r2SCAN+rVV10 run on Y2O2Te (space group P-3m1, #164) finished: D_calc = 5.94 g/cc, decomposition energy (negative if stable) = 89 meV atom⁻¹, E_coh per atom = 6.57 eV atom⁻¹
DFT (r2SCAN) run on Pt2Ca5Ge2 (space group Cmce, #64) finished: D_calc = 5.48 g/cc, decomposition energy (negative if stable) = 104 meV atom⁻¹, E_coh per atom = 4.06 eV atom⁻¹, density of states at the Fermi level = 0.23 per eV per atom
r2SCAN+D4 run on MoBi3O6Cl3 (space group P2_1/m, #11) finished: D_calc = 6.84 g/cc, decomposition energy (negative if stable) = 43 meV atom⁻¹
DFT (r2SCAN) run on HfZr3O8 (space group P-42m) finished: D_calc = 7.15 g/cc, decomposition energy (negative if stable) = 33 meV atom⁻¹, E_coh per atom = 7.57 eV atom⁻¹